Computed values

Calculations on AgGaSeTe (space group Cc) ((001) in-plane biaxial strain of -2.4%) with GLLB-SC yield a me* of 0.07 m₀.
Calculations on the Fe-Co-Pt compound Fe4Co3Pt (space group Cmmm) (uniaxial [010] strain of +1%) with EAM (force field) yield a ΔE vs. the undeformed cell of 0.345 meV/atom and a uniaxial stress σ (positive in tension) of 0.964 GPa.
With WC, we obtain for the cadmium aluminum oxide CdAl4O7 (space group C2/c) (uniaxial [100] strain of -1.2%) a me* of 0.40 m₀.
Calculations on LuSc2N3 (space group Immm) (+2.4% uniaxial strain along [001]) with GGA-PBE yield a calculated electronic band gap of 0.00 eV.
Calculations on wurtzite BN with LAK yield a lowest zone-center optical phonon frequency (negative if imaginary) of 492.7 cm^-1.
With MACE-MPA-0 (machine-learned potential), we obtain for SrBaMn2O5 (space group Pmmm) (remark: without LO-TO splitting) a maximum zone-center phonon frequency (no LO-TO splitting) of 486 cm^-1.
With DFT-LDA, we obtain for a sheet of HfSSe (+0.5% biaxial strain in its plane) (remark: doubtful) a valence band maximum below the vacuum level of 5.83 eV.
Calculations on the magnesium cadmium zinc oxide MgCd2ZnO4 (space group P3m1) with HSE06@PBE yield a calculated Eg (direct) of 1.816 eV.